DFT results

trigonal BeSrAsH (P3m1) by MACE-MPA-0 (machine-learned potential) → lowest optical-branch frequency at the BZ center (negative for an imaginary mode) 138.1 cm^-1